DFT results

HSE06 run on near-interface oxygen vacancy in a-La2O3/a-HfO2, a-HfO2 side, 4.1 Å from interface 2, site with 3 Hf nearest neighbors (remark: one site in one model) finished: net spin moment, q = 0 = 0.00 μB, shortest Hf-Hf distance across the vacancy in charge state 0 = 3.39 angstrom
r2SCAN+rVV10 on rev-vdW-DF2 geometries run on bare Re(0001), ordered monolayer of the amine C6H7N (R-NH2 → RNH2*, R = phenyl), 4.36 molecules per nm², 2 per cell (remark: not checked against measurements; not every molecule is bonded to the surface) finished: reaction energy per molecule relative to the uncoated surface and gas-phase molecules (negative = favorable) = -1.24 eV
r2SCAN on r2SCAN+rVV10 geometries run on Si0.5Ge0.5(100) surface with OH bound to the Si atom and H to the Ge atom of each dimer, on alternating sides of the row, surface Si atom (bonded to O and 2 Ge, and to C of the adsorbate; 1.3 Å below the adsorbate-free surface's top heavy atom) beside reacted C2H4 (inserted into a surface Ge-Si bond), adsorption density 0.82 nm⁻² (remark: one random arrangement of the alloy; other products may be lower) finished: atoms-in-molecules (AIM) charge on Si in the ground state = 1.80 e, q_Bader(Si) with the core hole (hole charge included) = 0.95 e
LAK on r2SCAN geometries run on amorphous In-Ga-Zn oxide (In:Ga:Zn = 3:2:1), Zn atom (bonded to 4 O; 2.69 Å from the defect) at an O vacancy (charge +2; the missing O was bonded to 1 In, 1 Ga and 1 Zn; nearest metals In at 2.2 Å, Ga at 2.5 Å, Zn at 2.7 Å, Zn at 2.7 Å and In at 3.5 Å) (remark: such values missed their lab check; a learned potential made the glass) finished: ⁶⁷Zn quadrupolar coupling constant C_Q = -18.0 MHz
rev-vdW-DF2 run on CH3CH2OH* dissociating into CH3CH2O* and H* on Mo (110) precovered with 1.1 methylbenzene per square nanometre, A = 1.75 nm² (remark: not checked against measurements) finished: energy change of the surface reaction, each species adsorbed on its own = -1.65 eV
r2SCAN run on sodium-doped ZnSe (F-43m) with a dopant concentration of 6.9×10²⁰ atoms/cm³ (3.12% of the zinc replaced), non-SOC calculation, ordered array of neutral impurities, host at its undoped r2SCAN lattice constants (remark: not checked against measurements) finished: distance of the Fermi level below the top of the valence band when as many holes are added to the undoped host's rigid bands = 0.143 eV, Fermi-level DOS of the undoped crystal in the rigid-band approximation (RBA) at the same hole density p = 7.3e+21 per eV per cm³
ωB97M-V/C-PCM//B3LYP-D4 run on Si–C bond scission in Si(OH)F2–CH3 (low-k SiCOH cluster model) by HF together with H3O⁺ in water, 3 extra explicit H2O, [preassociated etchant] = 1 M, associative mechanism (remark: this method missed its lab check) finished: ΔG of the reactant complex vs. separated reactants (25 °C) = 27.4 kJ mol⁻¹, Gibbs free energy of the first transition state (Si-F bond formation and H transfer) relative to the separated reactants at 25 °C = 56.0 kJ mol⁻¹, ΔG(INT) vs. separated reactants (adduct, 25 °C) = 55.8 kJ mol⁻¹, Gibbs energy of TS II relative to the separated reactants, Si–O bond formation, Si–C bond cleavage and H transfer, 25 °C = 156.9 kJ mol⁻¹, relative Gibbs energy of the post-reaction complex (25 °C, separated reactants as zero) = -61.3 kJ mol⁻¹
r2SCAN run on NbAl3 (niobium trialuminide) (I4/mmm, No. 139), Cl at an interstitial site (Cl_i), other low-energy Cl position, neighbors Al ×5 and Nb ×1, 1.43 Å to the nearest regular Al lattice site, off-site host Al (remark: rough, from a coarse k-mesh) finished: defect relaxation volume = 25.2 Å3
HSE06 run on Cl_ad on free-standing puckered single-layer GeSe finished: favoured charge state q for EF in the middle of the gap = -1 e, maximum stable charge state = 1 e, lower end of the range of stable charges = -1 e
rev-vdW-DF2 run on loss of H from Ir(acac)* to give Ir(CH3C(O)CHC(CH2)O)* and H* on Ir(100), acac: acetylacetonate finished: dTS(C-H), breaking bond = 1.44 angstrom, magnitude of the imaginary vibrational wavenumber at the saddle point, slab kept rigid = 878 1/cm, net Bader charge on the adsorbate in the activated complex = -0.45 e, ZPE difference between transition state and initial state = -0.15 eV
HSE06 on r2SCAN geometries run on amorphous phase of In-Ga-Zn-O with 5:1:3 cation stoichiometry, In atom (bonded to 6 O; 3.77 Å from the defect) at an O vacancy (charge +2; the missing O was bonded to 2 In and 1 Ga; nearest metals In at 1.4 Å, In at 2.5 Å, Zn at 2.9 Å, Ga at 3.0 Å and Zn at 3.3 Å) (remark: such values missed their lab check, which had only other elements; a learned potential made the glass; includes a lasting rearrangement of the glass) finished: indium-115 quadrupolar coupling C_Q = -351 MHz
LAK with a full core hole on r2SCAN geometries run on amorphous phase of In-Ga-Zn-O with 2:1:1 cation stoichiometry, O atom (of those within 4 Å) whose 1s level changes most at an O vacancy (charge +2) (remark: such values missed their lab check; a learned potential made the glass; some sites aren't minima in HSE06; some sites include a lasting rearrangement of the glass) finished: ΔE_onset at the O K absorption edge (same atom, with defect minus without), mean over the 3 sites with 2 In + 2 Zn coordination = -0.37 eV, ΔE_onset at the O K absorption edge (same atom, with defect minus without), mean over the 3 sites with 3 In + 1 Ga coordination = -0.17 eV, per-atom defect-induced shift of the O K-edge onset, averaged over the 6 O sites coordinated by 1 In, 1 Ga and 1 Zn = -0.08 eV, average shift in the center of gravity of the O K-edge absorption spectrum relative to the same atom without the defect (34 sites) = -0.10 eV, first-moment (centroid) shift ΔE of the O K-edge absorption versus the same atom in the defect-free host, lowest of 34 sites = -0.49 eV, shift in the center of gravity of the O K-edge absorption spectrum relative to the same atom in the defect-free structure, highest value among 34 sites = 0.56 eV